Simulation summary

Formula	Space group	System	Functional	MLFF-predicted energy of ordering for MLFF-relaxed structures not relaxed in DFT [meV per atom]
Hf₅C₄N	Immm, No. 71	pair: C N	a learned potential, in random cells that it relaxed and DFT didn't	3
Lu₃Co₂Al₃	Cmcm, No. 63	pair: Al Co	a learned potential, in random cells that it relaxed and DFT didn't	75
Cu₂ZnGeSe₂S₂	Pmn2₁, No. 31	pair: Cu Zn	a learned potential, in random cells that it relaxed and DFT didn't	18
Nb₃Sb₂Te₅	I-43m, No. 217	pair: Sb Te	a learned potential, in random cells that it relaxed and DFT didn't	48
FePd8	I4/mmm	-	a learned potential, in random cells that it relaxed and DFT didn't	18